* amorphous HfO$_2$ with 6.7 OH per 100 Å² of surface, reaction Hf(NMe2)4 → HfC8H24N4(H)* (in which the surface's O-H bond parts, with what it took from the surface in brackets; Hf(NMe2)4 = tetrakis(dimethylamido)hafnium) at a full inhibitor layer of benzoic acid (bound by PhCOOH + OH* → C7H5O2* + H2O; 5.0 per nm²), less one molecule per cell,, cell footprint 1.19 nm², gas pressure set to 10 Pa: transition-state theory on HSE06-D3(BJ)//r2SCAN+rVV10 (remark: not checked against measurements; from a constrained structure, not a true saddle; one patch of a glass that a learned potential made; the product can fall back, so it assumes a further step that takes 1 s; with estimated vibrations) log10 of the net rate per site in s⁻¹, ignoring competing reactions (150 °C) -20.8, log10 of the net rate per site in s⁻¹, ignoring competing reactions (250 °C) -20.8, log10 of the net rate per site in s⁻¹, ignoring competing reactions (350 °C) -20.8
* β-Si$_3$N$_4$(0001) with Si-H and NH surface densities of 6.0 and 6.0 nm⁻², reaction Si-H* + MoCl5 → Si-Cl* + MoHCl4, 1.50 nm² supercell: r2SCAN+rVV10 (remark: this method missed its lab check on barriers) transition-state energy (relative to the separated reactants) 0.30 eV
* clean Ru(0001), reaction [C6H17N2Si]* + HfCpCl3 → Cl* + [C6H17N2Si]Hf(C5H5)Cl2* (HfCpCl3 = trichloro(cyclopentadienyl)hafnium) at a full inhibitor layer of bis(dimethylamino)dimethylsilane (bound by SiMe2(NMe2)2 → SiC6H17N2* + ½ H2; 1.9 per nm²), cell footprint 1.57 nm², gas pressure set to 10 Pa: transition-state theory on optB88-vdW//r2SCAN+rVV10 (remark: not checked against measurements; from a constrained structure, not a true saddle; the product can fall back, so it assumes a further step that takes 1 s; with estimated vibrations) log10 of the net rate per site in s⁻¹, ignoring competing reactions (150 °C) -9.8
* pristine TiN(100), reaction Mo(cht)(CO)3 → C10H7MoO3* + H* (by C-H scission, on the surface's metal atoms; Mo(cht)(CO)3 = tricarbonyl(cycloheptatriene)molybdenum) at a full inhibitor layer of 3-hexyne (bound by hexyne → C6H9* + ½ H2; 2.8 per nm²), 1.78 nm² supercell: r2SCAN+rVV10 (remark: not checked against measurements; a product has no bond to the surface, and might desorb) reaction energy (from the separated reactants to the adsorbed products) 0.41 eV
* amorphous SiO2 with 4.1 OH per nm², reaction O-[C3H9Si]* + Y(MeCp)3 → O-Y(MeCp)2* + [C3H9Si]MeCp (Y(MeCp)3 = tris(methylcyclopentadienyl)yttrium) at a full inhibitor layer of (dimethylamino)trimethylsilane (bound by SiMe3(NMe2) + H* → SiC3H9* + C2H7N; 2.8 per nm²), 1.45 nm² cell: rev-vdW-DF2//r2SCAN+rVV10 (remark: not checked against measurements; a higher saddle may lie on the way; one patch of a glass that a learned potential made; the slab has a lower form) transition-state energy (relative to the separated reactants) 3.05 eV, activation barrier (from the adsorbed state) 3.74 eV
* hydroxylated monoclinic ZrO2(-111), with 4.5 bridging OH per nm², carrying the product of O-H* + Mo(NMe2)4 → O-Mo(NMe2)3* + HNMe2, reaction Mo(NMe2)3* + H2 → MoH(NMe2)2* + HNMe2 (with further changes of bonds), 1.33 nm² cell, gas at 10 Pa: transition-state theory on r2SCAN+rVV10 (remark: not checked against measurements; a structure isn't fully relaxed; other bonds change too; the precursor's own reaction is doubtful) Arrhenius activation energy of desorption of the gaseous product (250 °C) 0.57 eV, log10 of the prefactor of desorption of the gaseous product in s⁻¹ (250 °C) 17.6, log10 of the rate constant of desorption of the gaseous product in s⁻¹ (250 °C) 12.1
* clean Mo(110), reaction Ru(tmm)(CO)3 → Ru(tmm)(CO)3* (between the inhibitors; Ru(tmm)(CO)3 = tricarbonyl(trimethylenemethane)ruthenium) at a full inhibitor layer of bis(dimethylamino)dimethylsilane (bound by SiMe2(NMe2)2 → SiC6H17N2* + ½ H2; 2.0 per nm²), cell footprint 1.54 nm², gas pressure set to 10 Pa: transition-state theory on optB88-vdW//r2SCAN+rVV10 (remark: not checked against measurements; from a constrained structure, not a true saddle; the inhibitors move aside, over an unknown barrier; the top may be a constrained point on the way into the layer; with estimated vibrations) log10 of the rate constant of the reaction from the adsorbed state in s⁻¹ (250 °C) 11.2
* bare NiAl(110), bis(ethylcyclopentadienyl)ruthenium adsorbed on a full inhibitor layer of aniline (bound by aniline → C6H6N* + ½ H2; 4.3 per nm²), less one molecule per cell,, 0.92 nm² cell: transition-state theory on optB88-vdW//r2SCAN+rVV10 (remark: not checked against measurements; crowded by its periodic images; with estimated vibrations) Arrhenius activation energy of molecular desorption (250 °C) 0.97 eV, log10 of the rate constant of molecular desorption in s⁻¹ (150 °C) 6.7, log10 of the rate constant of molecular desorption in s⁻¹ (250 °C) 8.9, log10 of the rate constant of molecular desorption in s⁻¹ (350 °C) 10.4